[r2SCAN+U] monoclinic silver gold vanadium oxide (AgAuV2O6) in C2/c, monoclinic: ΔH_f = -1.65 eV/atom
[DFT-r2SCAN] orthorhombic calcium azide (Ca(N3)2) in Fddd, orthorhombic: weighted surface energy γ̄ (Wulff shape) = 0.29 J/m2, proportion of the equilibrium particle surface occupied by the dominant facet type = 56 %, particle flatness (Wulff model) = 1.17, elongation of the crystal's equilibrium form = 1.62, sphericity of the Wulff shape = 0.85, ΔE_f (5 nm particle) = -0.168 eV/atom
[DFT-r2SCAN] tetragonal barium chromate (BaCrO4) in I41/a, tetragonal, (001) face, non-spin-polarized: E_surf = 0.40 J/m2
[DFT-r2SCAN] monoclinic sodium antimonite (NaSbO2) in C2/c, monoclinic: ΔH_f = -1.61 eV/atom
[DFT-HSE06] HfP2S6 in R3: calculated minimum direct energy gap = 2.96 eV
[DFT-HSE06] triclinic strontium lead copper sulfide (SrPb5Cu2S7) in P1, triclinic: calculated minimum direct energy gap = 1.72 eV
[DFT-r2SCAN] PbPrO in P4/nmm: ΔH_f = -2.23 eV/atom
[DFT-r2SCAN] monoclinic Na3Mg4Au3Sb2O12 in C2/m, monoclinic: ΔH_f = -1.89 eV/atom
[DFT-HSE06] tetragonal ZnGe2P2 in I41/amd, tetragonal: calculated band gap E_g = 0.17 eV
[DFT-r2SCAN] HfIrZn2 in Fm-3m: cell volume per atom = 14.9 A^3/atom
[DFT-HSE06] B5C3N4 in R-3m: calculated band gap E_g = 1.66 eV
[DFT-r2SCAN] trigonal calcium scandium sulfide (Ca5ScS6) in P-3m1, trigonal: γ (most stable face and termination) = 0.51 J/m2, electron work function for the energetically most favorable surface orientation and termination = 2.21 eV
[DFT-r2SCAN] Na6SiO4(O2)2 in P21/m: ρ_calc = 2.39 g/cm3, formation energy ΔE_cp relative to the most competing phases = 94 meV/atom, cohesion energy = 3.87 eV/atom
[DFT-HSE06] monoclinic Ag4HgGe2S7 in Cc, monoclinic: calculated minimum direct energy gap = 1.73 eV
[DFT-r2SCAN] tetragonal rhodium niobium oxide (RhNb2O6) in P42/mnm, tetragonal, (110) face: E_surf = 0.79 J/m2
[r2SCAN+rVV10] triclinic K2PbSnIBrCl4(01-1) in P-1, triclinic: E_surf = 0.25 J/m2
[DFT-r2SCAN] orthorhombic Cs8(N3)7(OH) in Pmm2, orthorhombic: modulus of rigidity = 5 GPa, Young modulus = 14 GPa
[DFT-HSE06] orthorhombic hafnium telluride (HfTe4) in Cccm, orthorhombic: calculated minimum direct energy gap = 0.50 eV, calculated fundamental gap including spin–orbit effects = 0.23 eV
[rev-vdW-DF2] rhombohedral As2Te2Se in R-3m, rhombohedral: ΔH_f = -0.06 eV/atom
[DFT-HSE06] tetragonal bismuth gallium oxide (BiGaO3) in I4/m, tetragonal: calculated band gap E_g = 3.11 eV
[TASK] monoclinic LaY3Hf2Ta2N10 in Pm, monoclinic: calculated E_g,dir^TASK − E_g,fund^TASK = 0.25 eV
[DFT-r2SCAN] monoclinic actinium iridium silicide (AcIr2Si2) in P21/c, monoclinic: cell volume per atom = 20.0 A^3/atom
[DFT-r2SCAN] triclinic K5Mo4AsO16 in P-1, triclinic, V(O)⁰, O-rich limit: E_f = 4.14 eV
[r2SCAN+rVV10] trigonal Bi3Te2S in P-3m1, trigonal: ΔH_f = -0.23 eV/atom